DFT results

crystal, space group, theory, remark, result
InGa7P5As3, Cm, PET-OMAD-S (machine-learned potential), -, shear modulus (Hill average) 39.05 GPa; Young's modulus (Hill average) 98.90 GPa; Poisson's ratio (Hill average) 0.267; Vickers hardness (empirical estimate) 5.896 GPa
Sc2W2C3, C2/m, PET-OMAD-S (machine-learned potential), -, shear modulus (Hill average) 116.3 GPa; Young's modulus (Hill average) 283.6 GPa; Poisson's ratio (Hill average) 0.219; longitudinal speed of sound in a polycrystal 5.887 km/s; transverse speed of sound in a polycrystal 3.530 km/s; elastic Debye temperature 500.4 K
CrPt7, Fm-3m, MACE-MPA-0 (machine-learned potential), -, shear modulus (Hill average) 74.30 GPa; Young's modulus (Hill average) 202.8 GPa; elastic constant C11 318.6 GPa; elastic constant C12 215.0 GPa; elastic constant C44 94.58 GPa; Poisson's ratio (Hill average) 0.365
La8Sb2Te4SeS, C2/m, PET-MAD-S 1.6 (machine-learned potential), -, shear modulus (Hill average) 28.74 GPa; Young's modulus (Hill average) 73.99 GPa; highest zone-centre vibration of the computed cell 215.7 cm⁻¹; energy of mixing from La4SbTe2Se and La4SbTe2S in the P2/m structure 0.463 meV/atom; Poisson's ratio (Hill average) 0.287; longitudinal speed of sound in a polycrystal 3.901 km/s
Ba4Mg4Si3Ge, Pm, MACE-MPA-0 (machine-learned potential), -, shear modulus (Hill average) 18.04 GPa; Young's modulus (Hill average) 46.42 GPa; highest zone-centre vibration of the computed cell 244.7 cm⁻¹; energy of mixing from BaMgSi and BaMgGe in the Pnma structure -0.95 meV/atom; Poisson's ratio (Hill average) 0.287; longitudinal speed of sound in a polycrystal 3.921 km/s
YPt2Ga, P63/mmc, SevenNet-l3i5 (machine-learned potential), -, shear modulus (Hill average) 29.00 GPa; Young's modulus (Hill average) 80.57 GPa; elastic constant C11 164.2 GPa; elastic constant C12 127.1 GPa; elastic constant C13 89.38 GPa; elastic constant C33 157.5 GPa
RuFeRhGa, F-43m, SevenNet-0 (machine-learned potential), -, shear modulus (Hill average) 23.31 GPa; Young's modulus (Hill average) 67.36 GPa; elastic constant C11 213.5 GPa; elastic constant C12 197.8 GPa; elastic constant C44 46.40 GPa; Poisson's ratio (Hill average) 0.445
Ag2In4AsPTe4, C222, r2SCAN, -, shear modulus (Hill average) 17.72 GPa; Young's modulus (Hill average) 47.31 GPa; energy of mixing from AgIn2AsTe2 and AgIn2PTe2 in the I-4m2 structure -0.045 meV/atom; Poisson's ratio (Hill average) 0.335; longitudinal speed of sound in a polycrystal 3.551 km/s; transverse speed of sound in a polycrystal 1.769 km/s
RuSn2, I4/mcm, SevenNet-l3i5 (machine-learned potential), -, shear modulus (Hill average) 24.16 GPa; Young's modulus (Hill average) 67.22 GPa; elastic constant C11 137.3 GPa; elastic constant C12 86.87 GPa; elastic constant C13 82.25 GPa; elastic constant C33 147.6 GPa
BaAg2VSe3S, P1, SevenNet-l3i5 (machine-learned potential), doubtful: it relaxed to a cell whose proportions differ from the given one's by over 8%, shear modulus (Hill average) 10.88 GPa; Young's modulus (Hill average) 28.49 GPa; highest zone-centre vibration of the computed cell 399.2 cm⁻¹; energy of mixing from BaAg2VS4 and BaAg2VSe4 in the I222 structure -7.524 meV/atom; Poisson's ratio (Hill average) 0.309; longitudinal speed of sound in a polycrystal 2.779 km/s
SrMgP2O7, C2, SevenNet-0+D3(BJ) (machine-learned potential), -, shear modulus (Hill average) 45.13 GPa; Young's modulus (Hill average) 116.7 GPa; highest zone-centre vibration of the computed cell 1108 cm⁻¹; energy of mixing from Sr2P2O7 and Mg2P2O7 in the C2/m structure 8.383 meV/atom; Poisson's ratio (Hill average) 0.293; longitudinal speed of sound in a polycrystal 6.619 km/s
Ba2Sr4N3H3, C2/m, HSE06, -, shear modulus (Hill average) 22.13 GPa; Young's modulus (Hill average) 55.50 GPa; energy of mixing from Ba2NH and Sr2NH in the P-3m1 structure 4.233 meV/atom; Poisson's ratio (Hill average) 0.254; longitudinal speed of sound in a polycrystal 3.871 km/s; transverse speed of sound in a polycrystal 2.223 km/s